First-principles data

* Mo-for-Si substitution at the (131) twin interface in TiSi2 with the C54 structure, in place of one silicon atom 3.2 Å off the boundary plane, one impurity atom per 0.73 nm², indexed with a < b < c: DFT-r2SCAN (remark: not checked against measurements) impurity segregation energy with respect to a substitutional lattice site in bulk TiSi2 (negative if bound) -0.26 eV
* Ru substituting for Si at the coincidence interface of C54 TiSi2(001) with two sheets of graphene, substituting for Si 2.0 Å from the interface plane, one solute atom per 0.59 nm², matched at 1:4 surface cells, rotated by 0.1°, graphene strained by -2.8% and -3.4%, with a the shortest axis and c the longest: r2SCAN+rVV10 (remark: not checked against measurements; an idealized interface, with no sites tried inside the graphene) impurity segregation energy with respect to a substitutional lattice site in bulk TiSi2 (negative if bound) -2.60 eV